DFT results

Within HSE06 hybrid DFT, ScAlO3 (scandium aluminum oxide) (R-3) is found to have a calculated band gap of 6.52 eV.
Within GW (G₀W₀@PBE), InGa2AlO6 (indium gallium aluminum oxide) (R3) is found to have a calculated band gap of 4.42 eV.